| Crystal | Symmetry | Theory | VB1–VB2 splitting [eV] |
|---|---|---|---|
| monoclinic CF₄ | C2/c, monoclinic | r2SCAN+rVV10 | 0.00 |
| orthorhombic Sr₂NiH₄ | Pmmn, orthorhombic | r²SCAN | 0.02 |
| rhombohedral Ba₂AuP | R3m, rhombohedral | r2SCAN+rVV10 | 0.00 |
| rhombohedral K₄La₃PrS₈ | R3̄m, rhombohedral | r2SCAN+rVV10 | 0.00 |
| monoclinic ZnB₂O₄ | C2/c, monoclinic | r²SCAN | 0.00 |
| monoclinic CuBeGaSe₃ | Cm, monoclinic | r²SCAN | 0.40 |
| phenacite-type Li₂MoO₄ | - | r²SCAN | 0.00 |
| monoclinic Rb₄Ba₂SnP₄ | Cc, monoclinic | r2SCAN+rVV10 | 0.03 |
| CaAl6(SO4)4(OH)12 | R-3m | r2SCAN+rVV10 | 0.00 |
| orthorhombic SrO₂ | Immm, orthorhombic | r²SCAN | 0.42 |
| NdC6N9 | Cmcm | r²SCAN | 0.00 |
| monoclinic K₂ZnP₄O₁₂ | Cc, monoclinic | r²SCAN | 0.00 |
| HP-KB₃O₅ | C2/c, monoclinic | r²SCAN | 0.06 |
| WSF4 | Pca21 | r2SCAN+U+rVV10 | 0.00 |
| BaAgAsTe3 | P21/m | r2SCAN+rVV10 | 0.30 |
| triclinic C₁₃H₁₀BrF₃N₂O₂ | P1̄, triclinic | r2SCAN+rVV10 | 0.28 |
| CsRbPtF6 | P-31c | r²SCAN | 0.00 |
| C14H12N2NiO4 | P21/c | r2SCAN+rVV10 | 0.00 |
| Hg₂Nb₂O₇ pyrochlore | - | r²SCAN | 0.00 |
| orthorhombic Ca₃AlAs₃ | Cmce, orthorhombic | r2SCAN+rVV10 | 0.00 |
| K2AgAuH6 | I4/mmm | r²SCAN | 1.89 |
| monoclinic SrTeO₃ | P2₁/c, monoclinic | r²SCAN | 0.00 |
| MgS2O6F2 | P-3 | r2SCAN+rVV10 | 0.00 |
| trigonal CaAlSiH | P3m1, trigonal | r²SCAN | 0.30 |